Calculated properties

compound  symmetry  method  remark  result  experiment
RbLi2BiBr5Cl  P1  r2SCAN meta-GGA  -  mean electronic relative permittivity 3.031; long-wavelength refractive index (mean over directions) 1.741  -
Ga2AlPAs2  Cm  DFT (PBEsol)  doubtful  mean electronic relative permittivity 11.23; long-wavelength refractive index (mean over directions) 3.351  -
AgBi3O6  P2/m  DFT (PBEsol)  doubtful  mean electronic relative permittivity 8.816; long-wavelength refractive index (mean over directions) 2.969  -
SnAs2O6F2  P-3m1  GAM  -  mean electronic relative permittivity 2.751; long-wavelength refractive index (mean over directions) 1.659  -
calcium thiogallate  Cccm  r2SCAN meta-GGA  -  mean electronic relative permittivity 5.165; long-wavelength refractive index (mean over directions) 2.273  -
orthorhombic ZnGeN2  Pna21  SG4  -  mean electronic relative permittivity 6.047; long-wavelength refractive index (mean over directions) 2.459  ZnGeN2 (Pna21): refractive index = 2.46 (film, at 632.8 nm, along c, ellipsometry)
Mg3HfZr2Ir3In3  Imm2  DFT (PBEsol)  doubtful  mean electronic relative permittivity 20.04; long-wavelength refractive index (mean over directions) 4.476  -
BaSrAl4O8  P-31m  EV93  -  mean electronic relative permittivity 2.973; long-wavelength refractive index (mean over directions) 1.724; birefringence (extraordinary less ordinary index) -0.033  -